Computed values

Crystal & Space group & Method & Highest spin moment of any atom [μB] \\
\hline
trigonal InMnVF$_{6}$ (indium manganese vanadium fluoride) & P312, no. 149 & r2SCAN+rVV10 & 4.411 \\